Simulation summary

Compound & System & Theory & Remark & Result \\
\hline
NHNH/Rh(211) adsorption system & - & rev-vdW-DF2 & - & closest N(ads)–Rh(surf) contact 2.06 Å; adsorbate N–H bond length 1.03 Å; d_N–N of the adsorbed species 1.40 Å \\
SiGe (F-43m) with Sb on 0.926% of the Ge sites (2.2×10²⁰ cm⁻³) & ordered alloy, periodic array of neutral dopants, at the undoped r2SCAN lattice, no spin-orbit coupling & r2SCAN & not checked against measurements & ΔE$_{VBM}$ (doped minus undoped, host cores aligned) -0.013 eV; valence-band-edge spectral weight after doping 100 %; Sb contribution to the valence band maximum 0.6 %; doping-induced conduction band edge shift (aligned at the host cores) -0.022 eV; retained spectral weight at the conduction band minimum (CBM) 99 %; Sb contribution to the conduction band minimum 1.6 % \\
the reaction CH3NH* → CH3* + NH* on Co/Si-terminated CoSi2(110) & - & rev-vdW-DF2 & not checked against measurements & reaction energy with each species adsorbed separately -0.23 eV \\
Σ5 (001) twist grain boundary in CsCl-type NiAl & - & PBEsol + Landauer transport & the same calculation in r2SCAN missed its lab check on pure metals' clean boundaries & AR 1.10 fΩ m²; R̄ 52.3 %; Landauer conductance per unit area 0.4736 ×10¹⁵ S/m² \\